Calculated properties

rev-vdW-DF2 predicts that the reaction TiI4* + SiCl3* → TiI3* + SiCl3I* on Si-terminated C49-TiSi2(021) (axes a < c < b) (remark: the surface itself rearranges; the barrier may be too low, as DFT didn't follow the whole path) has a magnitude of the imaginary frequency at the transition state in the rigid-slab approximation of 38 cm⁻¹ and a net QTAIM charge on the adsorbate in the transition state of -0.34 e. rev-vdW-DF2 predicts that the dissociation of Ni(CH3N(CH3)CH2CHN(CH3)CH3)Cl2* into NiCl2* and CH3N(CH3)CH2CHN(CH3)CH3* on Al/Ni-terminated NiAl(110) has a magnitude of the imaginary frequency at the transition state in the rigid-slab approximation of 145 cm⁻¹, a net QTAIM charge on the adsorbate in the transition state of -2.01 e and an E_ZPE(TS) − E_ZPE(IS) of -0.06 eV.